| Formula | Space group | Method | Atomic volume [Å^3/atom] |
|---|---|---|---|
| Ir2SnP2Te | Pc | HSE06 hybrid DFT | 18.5 |
| Y2NiZn | Fm-3m | r2SCAN meta-GGA | 20.8 |